Computed values

At the PET-OMat-S (machine-learned potential) level, substitutional cobalt on the zinc site (CoZn) in Cu2GeTe4Zn (I-4, No. 82) (1 out of 4) shows a substitution energy E_sub of 1.15 eV.